Calculated properties

Calculations on the ring-opening step cyclo[CCHCHCHCH]* -> CHCHCHCHC* on the Ru(10$\bar{1}$5) surface with optB88-vdW//rev-vdW-DF2 (remark: not checked against measurements) yield a reaction energy for separately adsorbed reactants and products of -0.05 eV.